missing O atom with H added, near the boundary of amorphous Al2O3 on amorphous InGa3Zn2O8, in the amorphous Al2O3, 2.0 Å away from interface 1 by HSE (remark: one site in one model; the defect moves or rebonds away from this site; an unsure charge correction; a lower structure may be missing; the passivant doesn't stay bonded at the defect; binding against interstitial H probably comes from the glass's unlike sites, not an attraction; includes a wider rearrangement of the stack; not checked against measurements) → energy to release H to an interstitial site 4.1 Å into amorphous Al2O3, Fermi level at mid-gap of amorphous InGa3Zn2O8 0.35 eV